Calculated properties

Task: estimate the r2SCAN+DMFT at 600 K with a fixed double counting result for tetragonal Ta10Co10AlGe9 (tantalum cobalt aluminum germanide) (P-4, No. 81) (double counting: fixed, bands: r2scan, kelvin: 600, wavelength: 5000).
Answer: band gap in the paramagnetic state (DMFT optics) 0.0 eV

Q: What does r2SCAN+DMFT at 600 K with no U on the anions and a fixed double counting give for Cu13Al2SnS16 (I-42m) (double counting: fixed, kelvin: 600, wavelength: 555)?
A: The band gap in the paramagnetic state (DMFT optics) is 0.0 eV, the DMFT-calculated reflectivity R at λ = 555 nm is 14 %, the DMFT-calculated linear absorption coefficient for 555 nm light is 19.6 per μm, the DMFT optical spectral weight below 0.5 eV relative to band theory is 102 %, the solar absorptivity of the planar metal surface from dynamical mean-field theory is 52 % and the T_vis of a 10 nm metal film from DMFT is 80 %.

Task: estimate the r2SCAN+DMFT at 600 K with no U on the anions result for CuMn2Te3 (Imm2) (double counting: following, bands: r2scan, kelvin: 600, wavelength: 5000).
Answer: band gap in the paramagnetic state (DMFT optics) 0.0 eV, DMFT-calculated reflectivity R at λ = 5000 nm 81 %, DMFT-calculated linear absorption coefficient for 5000 nm light 20.9 per μm, DMFT optical spectral weight below 0.5 eV relative to band theory 85 %, solar absorptivity of the planar metal surface from dynamical mean-field theory 74 % and T_vis of a 10 nm metal film from DMFT 81 %

Q: What does r2SCAN+DMFT at 600 K with U = 7.9 eV and no U on the anions give for rhombohedral Mg4Ni6Ge2AsO16 (R3m, No. 160) (u: 7.9, double counting: following, bands: r2scan, kelvin: 600, wavelength: 5000)?
A: The band gap in the paramagnetic state (DMFT optics) is 0.0 eV, the DMFT-calculated reflectivity R at λ = 5000 nm is 88 %, the DMFT-calculated linear absorption coefficient for 5000 nm light is 17.8 per μm, the DMFT optical spectral weight below 0.5 eV relative to band theory is 54 %, the solar absorptivity of the planar metal surface from dynamical mean-field theory is 85 % and the T_vis of a 10 nm metal film from DMFT is 95 %.